With DFT-HSE06, we obtain for PtWTa₂ (#40) (remark: doubtful: it includes the strain energy of another functional's geometry) a formation energy of -0.34 eV per atom. With HISS, we obtain for SnCd₆Si₅P₉As₃ (#1) (two solute atoms near each other) (remark: doubtful: it includes the strain energy of another functional's geometry) an interaction energy of the pair (negative for attraction) of 0.033 eV. With DFT-r2SCAN, we obtain for cubic chromium(III) nitride (001) (4.1 Å thin film) (remark: not the ground state; doubtful) a surface energy of 1.35 J/m². With DFT (LDA), we obtain for V_Bi⁰ in Bi₃Ca₅ (#193) (32-atom supercell) a density of states within about 0.4 eV of the Fermi level of 0.400 states/eV per atom.